First-principles data

## α-cristobalite SiO2(101) with 4.9 single silanols per nm², B atom (in BClH2N; bonded to N and Cl, and to O of the surface) of the adsorbed product of the step O-BCl2* + NH3 → O-BCl(NH2)* + HCl (earlier: BCl3 binds at O-H and loses Cl as HCl), coverage 0.61 per nm²
HSE06 ΔSCF on r2SCAN+rVV10 geometries results
remark: not checked against measurements; the product may have lower forms
B 1s binding energy shift relative to B bonded to 3 Cl in gas-phase BCl₃: -1.56 eV

## boron nitride in No. 216, Mg dopant on a B site, charge -1, atom: B with 4 N at 1.50 to 1.59 Å, 2.6 Å from the defect
HSE06 ΔSCF on r2SCAN geometries results
remark: such values missed their lab check, which had only other elements
E_B(B 1s) − E_B(B 1s, perfect crystal): -0.73 eV